DFT results

Sc2InN3 [P4/mmm], +1.5% uniaxial strain along [001]
functional: MACE-MPA-0 (machine-learned potential)
energy relative to the unstrained structure: 2.103 meV per atom
tension-positive uniaxial stress: 3.630 GPa

TeO3 [R-3c], -3% biaxial strain in the (0001) plane
functional: SevenNet-0 (machine-learned potential)
energy relative to the unstrained structure: 7.644 meV per atom
mean in-plane stress σ∥ (positive = tensile): -3.677 GPa

ScGaO3 [P63/mmc], -1% isotropic strain within the (0001) plane
functional: PET-OMat-S (machine-learned potential)
energy relative to the unstrained structure: 2.100 meV per atom
mean in-plane stress σ∥ (positive = tensile): -3.028 GPa

CoNi4Al5 [P4/mmm], uniaxial [100] strain of +1%, laterally clamped
functional: EAM (force field)
energy relative to the unstrained structure: 0.710 meV per atom
tension-positive uniaxial stress: 1.976 GPa

strontium lanthanum gallate (SrLaGaO4) [I4mm], -1.5% isotropic strain within the (100) plane
functional: DFT-PBEsol
energy relative to the unstrained structure: 5.783 meV per atom
mean in-plane stress σ∥ (positive = tensile): -4.590 GPa

ThSbTe [P4/nmm], +1% biaxial strain in the (100) plane
functional: SevenNet-0 (machine-learned potential)
energy relative to the unstrained structure: 1.142 meV per atom
mean in-plane stress σ∥ (positive = tensile): 0.617 GPa

gamma-Fe2SiO4 [Fd-3m], -1.5% biaxial strain in the (001) plane
functional: PET-OMat-S (machine-learned potential)
energy relative to the unstrained structure: 3.811 meV per atom
mean in-plane stress σ∥ (positive = tensile): -4.234 GPa

BaSr2Sn3O9 [P4/mmm], -1.5% biaxial strain in the (001) plane
functional: MACE-MPA-0 (machine-learned potential)
energy relative to the unstrained structure: 6.236 meV per atom
mean in-plane stress σ∥ (positive = tensile): -4.887 GPa

LaY2ScO6 [R3], +2% axial strain in the [11-20] direction
functional: DFT-PBE
energy relative to the unstrained structure: 3.165 meV per atom
tension-positive uniaxial stress: 3.629 GPa

ordered NbAs0.25P0.75 [C2], -3% axial strain in the [010] direction
functional: DFT-PBE
energy relative to the unstrained structure: 9.799 meV per atom
tension-positive uniaxial stress: -6.281 GPa

NiAg2Al5 [Pmm2], -1.2% biaxial strain in the (001) plane
functional: MACE-MPA-0 (machine-learned potential)
energy relative to the unstrained structure: 1.401 meV per atom
mean in-plane stress σ∥ (positive = tensile): -1.182 GPa

Pb3HfNb2O9 [Cmmm], -1% isotropic strain within the (001) plane
functional: MACE-MPA-0 (machine-learned potential)
energy relative to the unstrained structure: 2.725 meV per atom
mean in-plane stress σ∥ (positive = tensile): -3.161 GPa

MoFeSn [P63/mmc], -2% biaxial strain in the (0001) plane
functional: PET-OMat-S (machine-learned potential)
energy relative to the unstrained structure: 12.72 meV per atom
mean in-plane stress σ∥ (positive = tensile): -6.608 GPa

HgCd2Zn2S5 [R3m], +1% biaxial strain in the (0001) plane
functional: Stillinger-Weber (force field)
energy relative to the unstrained structure: 2.057 meV per atom
mean in-plane stress σ∥ (positive = tensile): 1.415 GPa

Mg4GeSiO8 [P3m1], -0.8% axial strain in the [0001] direction
functional: rigid-ion Morse (force field)
energy relative to the unstrained structure: 0.608 meV per atom
tension-positive uniaxial stress: -2.193 GPa

aluminum orthotantalate (AlTaO4) [Pbcn], +1% equibiaxial strain in (010), other strain components zero
functional: DFT-PBEsol
energy relative to the unstrained structure: 3.248 meV per atom
mean in-plane stress σ∥ (positive = tensile): 5.601 GPa

Ga6InAlN8 [P-42m], -0.5% biaxial strain in the (001) plane
functional: PET-OMAD-S (machine-learned potential)
energy relative to the unstrained structure: 0.411 meV per atom
mean in-plane stress σ∥ (positive = tensile): -1.157 GPa

KNaSbNbO6 [F-43m], -1.5% biaxial strain in the (110) plane
functional: DFT-PBE
energy relative to the unstrained structure: 6.688 meV per atom
mean in-plane stress σ∥ (positive = tensile): -5.472 GPa

cubic CsPbF3 [Pm-3m], +1.5% uniaxial strain along [001], other dimensions held
functional: PET-MAD-S 1.6 (machine-learned potential)
energy relative to the unstrained structure: 1.374 meV per atom
tension-positive uniaxial stress: 1.272 GPa

ordered InTe0.5Se0.5 [Cm], -1.2% isotropic strain within the (001) plane
functional: PBE+D3(BJ)
energy relative to the unstrained structure: 1.963 meV per atom
mean in-plane stress σ∥ (positive = tensile): -0.817 GPa

ordered In1.5Ga0.5O3 [R3], -1.2% axial strain in the [0001] direction
functional: PET-MAD-S 1.6 (machine-learned potential)
energy relative to the unstrained structure: 1.004 meV per atom
tension-positive uniaxial stress: -2.271 GPa

Sc2AlGaO6 [R3], +2.4% equibiaxial strain in (0001), other strain components zero
functional: DFT-PBE
energy relative to the unstrained structure: 16.88 meV per atom
mean in-plane stress σ∥ (positive = tensile): 10.50 GPa

Cd6S3Se2Te [P31m], +3% uniaxial strain along [1-100], other dimensions held
functional: DFT-PBE
energy relative to the unstrained structure: 4.586 meV per atom
tension-positive uniaxial stress: 1.924 GPa

ScCu2InO4 [C2/m], -1% biaxial strain in the (001) plane
functional: PET-OMAD-S (machine-learned potential)
energy relative to the unstrained structure: 1.951 meV per atom
mean in-plane stress σ∥ (positive = tensile): -2.342 GPa

Rb4ZrSe4 [P-43m], +1% biaxial strain in the (110) plane
functional: DFT-PBEsol
energy relative to the unstrained structure: 0.553 meV per atom
mean in-plane stress σ∥ (positive = tensile): 0.255 GPa

In2Al4AsPSb4 [P3m1], shear strain of +1.12% between the [1-100] and [11-20] directions
functional: SevenNet-0 (machine-learned potential)
energy relative to the unstrained structure: 0.204 meV per atom
shear stress: 0.199 GPa

SrAuAs [P63/mmc], +3% biaxial strain in the (10-10) plane
functional: PET-OMat-S (machine-learned potential)
energy relative to the unstrained structure: 13.78 meV per atom
mean in-plane stress σ∥ (positive = tensile): 2.745 GPa

W2S3Se [P3m1], +2.4% biaxial strain in the (0001) plane
functional: MACE-MPA-0+D3(BJ) (machine-learned potential)
energy relative to the unstrained structure: 17.31 meV per atom
mean in-plane stress σ∥ (positive = tensile): 5.916 GPa

demicheleite-(Cl) (bismuth thiochloride) [Pnma], +1.5% axial strain in the [001] direction
functional: optB88-vdW
energy relative to the unstrained structure: 0.190 meV per atom
tension-positive uniaxial stress: 0.143 GPa

TaPbSe2 [P-6m2], -2% axial strain in the [11-20] direction
functional: DFT-r2SCAN
remark: doubtful
energy relative to the unstrained structure: 3.237 meV per atom

ordered Si0.5Ge2.5N4 [I-4], -1% isotropic strain within the (001) plane
functional: DFT-PBE
energy relative to the unstrained structure: 1.939 meV per atom
mean in-plane stress σ∥ (positive = tensile): -2.609 GPa

SnGeSi2O8 [Pm], -1.5% biaxial strain in the (100) plane
functional: DFT-r2SCAN
energy relative to the unstrained structure: 6.287 meV per atom
mean in-plane stress σ∥ (positive = tensile): -6.968 GPa